DFT results

HSE06 predicts that PbBeZn2Te4 in P3m1 has a theoretical band gap of 0.94 eV.